Calculated properties

AlN(10-10), with one NH2 on each top Al and one H on each top N, band of the antisymmetric N-H stretch of weakly hydrogen-bonded NH2 bonded to Al and Hf (one mode per cell) at the reacting site after the step N-H* + Hf(NMe2)4 → N-Hf(NMe2)3* + HNMe2, 0.9 nm² cell | r2SCAN+rVV10 (remark: noisy force constants; the product may have lower forms; rough for a hydrogen-bonded group) | anharmonicity-corrected wavenumber (Morse model): 3287 cm^-1
α-Al₂O₃(0001) (hydroxylated, bridging OH: 15.3 nm⁻²), band of the O-H stretch of weakly hydrogen-bonded OH bonded to two Al (the higher in wavenumber of 2 such; one mode per cell) at the reacting site after the step O-H* + SiMe2(NMe2)2 → O-SiMe2(NMe2)* + HNMe2, 1.4 nm² supercell | r2SCAN+rVV10 (remark: such values missed their lab check in r2SCAN+rVV10; the product may have lower forms; rough for a hydrogen-bonded group) | anharmonicity-corrected wavenumber (Morse model): 3704 cm^-1
hydroxylated α-cristobalite SiO₂(101) (single silanols, 4.9 OH/nm²), band of the O-H stretch of hydrogen-bonded OH bonded to Si (the higher in wavenumber of 2 such; one mode per cell) at the reacting site after the step O-H* + Hf(OMe)4 → O-Hf(OMe)3* + MeOH, 1.6 nm² supercell | r2SCAN+rVV10 (remark: such values missed their lab check in r2SCAN+rVV10; the product may have lower forms; rough for a hydrogen-bonded group) | anharmonicity-corrected wavenumber (Morse model): 3102 cm^-1
β-Si₃N₄(10-10) covered with NH₂ (4.5 nm⁻²) and NH (4.5 nm⁻²), band of the antisymmetric N-H stretch of hydrogen-bonded NH2 bonded to Si (6 modes per cell), 1.3 nm² supercell | r2SCAN+rVV10 (remark: such values missed their lab check in r2SCAN+rVV10; rough for a hydrogen-bonded group) | anharmonicity-corrected wavenumber (Morse model): 3372 cm^-1
hydroxylated m-HfO₂(-111) with 2.3 terminal and 2.3 bridging OH groups per nm², band of the O-H stretch of hydrogen-bonded OH bonded to two Hf (the higher in wavenumber of 2 such; one mode per cell) at the reacting site after the step O-H* + WF6 → O-WF5* + HF, 1.3 nm² supercell | r2SCAN+rVV10 (remark: such values missed their lab check in r2SCAN+rVV10; the product may have lower forms; rough for a hydrogen-bonded group) | anharmonicity-corrected wavenumber (Morse model): 3349 cm^-1